First-principles data

formula & space group & case & functional & remark & calculated band gap [eV] \\
\hline
Ga₂AlAsTe₃(010) surface & Cm & film 8.2 angstroms in thickness & HSE06 & - & 1.84 \\
ZrNiGe & Pnma & - & HSE06 & - & 0.00 \\
CaMnOS(100) surface & Cmc2₁ & film 5.6 angstroms in thickness & r²SCAN+rVV10 & not the ground state & 1.19 \\
CoGa₂Al₆ & P-62m & - & HSE06 & - & 0.00 \\
Pt₄NiAg & P4/mmm & - & HSE03 & - & 0.00 \\
SnAu₂F₈ & P-1 & - & HISS & - & 3.76 \\
Zr₂Ni₄InGa & P-3m1 & - & HSE06 & - & 0.00 \\
Pt3Au2 & C2/m & - & r2SCAN & - & 0.00 \\
TiGeTe6 & C2/m & - & r²SCAN+rVV10 & - & 0.37 \\
Ni₄Cu & I4/m & - & vdW-DF-cx & - & 0.00 \\
MgPtAs(110) surface & F-43m & film 6.4 angstroms in thickness & HSE06 & - & 0.00 \\
Nb₄ZnSnC₂(11-20) surface & P-6m2 & film 4.8 angstroms in thickness & HSE06 & - & 0.00 \\
InRhBr₆ & C2 & sheet, layer number N = 1 & HSE06+D3 & - & 3.38 \\
KSmF₄ & Pnma & - & HSEsol & - & 5.40 \\
TaMnCo₂ & Fm-3m & - & r2SCAN & - & 0.00 \\
HfZr₄N(110) surface & P-1 & film 3.7 angstroms in thickness & r2SCAN & - & 0.00 \\
InSn₃Bi(010) surface & P2₁/m & film 6.0 angstroms in thickness & HSE06 & - & 0.00 \\
Mg₄Ag₅Bi & P4/mmm & - & HLE17 & - & 0.00 \\
BaFeRhAs2 & I-4m2 & - & HSE06 & - & 0.00 \\
Y3IrCu2Al3 & P-62m & - & AM05 & - & 0.00 \\
HfTi3Bi2P2 & P3m1 & (11-20) surface, 5.5 Å film & PBEsol+DMFT & - & 0.00 \\
platinum digermanide & - & (110) film, ~11 Å thick, outermost Pt replaced by Ir & PBEsol & - & 0.00 \\
Ba2Si & Pnma & (010) surface, 5.3 Å film & HSE06 & - & 0.00 \\
anticotunnite caesium sulphide(110) surface & - & film 13.5 angstroms in thickness & HSE06 & - & 2.29 \\